Calculated properties

When the recoil ejection of HfBr2 from the surface of monoclinic HfO2(-111), initially bare, with O replaced by 2 Br at 0.8 per nm² (outward-normal kick to the whole HfBr2 group incl. shared ligands, 5 Hf-O and 3 Br-Hf bonds to the surface, Hf 1.98 Å below the highest atom, 1.31 nm² cell, 0 K) is calculated with r2SCAN molecular dynamics (remark: not checked against measurements; may be off, as the trajectory didn't conserve energy well; a weaker kick sends it skimming sideways, and might free it in the end; the threshold for a recoil of one of its atoms alone could be quite different), the threshold recoil energy at which the Hf leaves as HfBr2O is 17.4 eV.